Calculated properties

Al2LiAgO4 (P-6m2, #187) was studied in HSE06 hybrid DFT, where its calculated direct band gap equals 4.507 eV. ordered BaAgBiSe1.5S1.5 (Pm, #6) was studied in optB88-vdW, where its calculated direct band gap equals 0.976 eV. Ba2SO (Pmma, #51) was studied in HSE06 hybrid DFT, where its calculated direct band gap equals 2.323 eV. Within GW (G0W0 from r2SCAN), Al2Se3 (Pna21, #33) (pressurized to 6 GPa) is found to have a calculated direct band gap of 1.814 eV. Measurements on Al2Se3 (wurtzite, P63mc) at ambient pressure find a band gap of 3.1 eV (298 K). Hg3Mg5S7Se (P3m1) was studied in MS2, where its calculated direct band gap equals 0.899 eV. La2TiN2Se2 (I4/mmm) was studied in HSE06 hybrid DFT, where its calculated direct band gap equals 0.988 eV. Zn3Al2S5Se (R3) (+3% biaxial strain in the (0001) plane) was studied in LDA (VWN), where its calculated direct band gap equals 1.886 eV. Within DFT-LDA, Pb5MgSe3Te3 (P3m1, #156) (under biaxial strain of -4.5% in the (11-20) plane) (remark: doubtful: the gap is so narrow that the bands may be crossed or inverted) is found to have a calculated direct band gap of 0.347 eV. zinc-blende CdS (+2.25% [110]/[001] shear strain) was studied in r2SCAN+D4, where its calculated direct band gap equals 1.522 eV. Experiment gives unstrained CdS (sphalerite, F-43m) a band gap of 2.42 eV (298 K). Within HSE06 hybrid DFT, GaAl4N2P3 (R3m) (+0.8% biaxial strain in the (10-10) plane) is found to have a calculated direct band gap of 0.302 eV. ScSb3Se4Te2 (Cm, #8) ([010] axis strained uniaxially by -1%) was studied in r2SCAN+rVV10, where its calculated direct band gap equals 0.893 eV. ferroelectric thiourea (CH4N2S) was studied in B3PW91, where its calculated direct band gap equals 4.982 eV.